DFT results

With r²SCAN, we obtain for Sr2RuCu3As4 (space group C222) an E_f of -0.59 eV per atom.
With r²SCAN, we obtain for Fe2V2O7 (space group P-1) an E_f of -2.18 eV per atom.
Calculations on Al3O4F (space group P-3) with r²SCAN+rVV10 yield an E_f of -3.43 eV per atom.
With r²SCAN, we obtain for Na2Ni3In7 (space group P-3m1) an E_f of -0.19 eV per atom.
Calculations on Si2BrF7 (space group P1) with rev-vdW-DF2 yield an E_f of -2.87 eV per atom.
Calculations on LiYCl4 (space group I41/a) with r²SCANh yield an E_f of -2.46 eV per atom.
Calculations on TlTbF6 (space group Amm2) with r²SCAN+rVV10 yield an E_f of -3.29 eV per atom.
Calculations on Sr2FeSnO6 (space group R-3) with r²SCAN+U yield an E_f of -2.35 eV per atom.
Calculations on PuF4 (plutonium tetrafluoride) (space group P-421c) with HSE06 yield an E_f of -3.77 eV per atom. As measured, PuF4 (monoclinic, C2/c) has a formation enthalpy of -1734 kJ/mol.
With r²SCAN+U, we obtain for Hg2SiO4 (space group I41/a) an E_f of -1.55 eV per atom.
Calculations on K3CoO2(O2) (space group Pmma) with HSE06 yield an E_f of -1.10 eV per atom.
Calculations on CaMnAs2 (space group P21/m) with PBE yield an E_f of -0.68 eV per atom.